the gas-phase reaction CH2CCHCHCHCCH → CHCCHCHCHCCH + H was studied in a collision-limit estimate on CCSD(T)//PBE0-D3(BJ) with Lindemann falloff (remark: not checked against measurements), where its upper-limit log10 k (k in s⁻¹) at 300 °C with 100 Pa of N$_{2}$ as bath gas equals -14.4.
Within a collision-limit estimate on r2SCAN-D4//PBE0-D3(BJ) with Lindemann falloff, the gas-phase reaction Al(CH3)Cl2 → Al(CH3)Cl + Cl (remark: not checked against measurements) is found to have an upper-limit log10 k (k in s⁻¹) at 300 °C with 100 Pa of N$_{2}$ as bath gas of -27.8.
the gas-phase reaction WH2Cp2 → WH2Cp + Cp was studied in a collision-limit estimate on PBE0-D3(BJ) with Lindemann falloff (remark: not checked against measurements; a ground state's spin is unsure; the products need a change of spin), where its upper-limit log10 k (k in s⁻¹) at 300 °C with 100 Pa of N$_{2}$ as bath gas equals -24.3.
the gas-phase reaction cyclo[C(CO)CHCHCHCH] → cyclo[CCHCHCHCH] + CO was studied in a collision-limit estimate on r2SCAN-D4//PBE0-D3(BJ) with Lindemann falloff (remark: not checked against measurements; the products need a change of spin), where its upper-limit log10 k (k in s⁻¹) at 300 °C with 100 Pa of N$_{2}$ as bath gas equals -10.4.